Simulation summary

Crystal, Symmetry, Case, Theory, Density of states at the Fermi level [states/(eV atom)]
Al3Sc, Pm-3m, "randomly placed P atoms on Al sites, 5.8 per 100 lattice sites, or 8% of the Al sites", LDA on PBEsol geometries, 0.37
tetragonal copper dialuminide (CuAl2), I4/mcm, "randomly distributed substitutional Nb on Al sites, concentration 9% on the aluminum sublattice, 6.2 per 100 sites overall", GGA-PBEsol, 0.38